At the RPBE on r2SCAN geometries level, one impact of a neutral 50 eV Ar atom on Cl-covered Si0.5Ge0.5(100)(2×1) (two Cl per dimer, one on each atom) (incident at 55° from the normal, on a line that passes 1.64 Å from Cl 2.0 Å above the top and 1.44 Å from Cl 1.9 Å above the top, slab at 0 K) (remark: not checked against measurements; a longer run might end differently; one trajectory, not a mean) shows a lasting energy change (of the relaxed slab and whatever left it, at rest, over the untouched slab and the free projectile) of 2.41 eV. At the HSE06 ΔSCF on r2SCAN+rVV10 geometries level, a surface Ga atom (bonded to 3 N, and to F of the adsorbate; 0.1 Å above the adsorbate-free surface's top heavy atom) beside reacted NF3 (split into N2 (with N from the slab, on Ga) and 3 × F (on Ga)) on clean (10-10) surface of GaN (at a coverage of 1.01/nm²) (remark: its lab check passed, but had no case like this; other products may be lower) shows a core-level Ga 2p3/2 binding-energy shift (relative to the substrate's own line) of -0.23 eV. According to RPBE//rev-vdW-DF2, CF3C(O)CHC(CF)O* dissociating to CF2C(O)CHC(CF)O* + F* on Al/Cu-terminated θ-CuAl2(101) has an activation barrier from the adsorbed reactant of 0.84 eV. At the ωB97M-V/SMD//B3LYP-D4 level, the aqueous cleavage of the Si-Si bond of SiH3-SiH3 (a cluster model of silicon) by OH⁻ (1 further explicit water, etchant at 1 mol/L, associative path) (remark: this method missed its lab check; with so few waters the separated reactants lie too high, so the etchant seems too reactive) shows a Gibbs energy of the product complex relative to the separated reactants (25 °C) of -90.1 kJ/mol.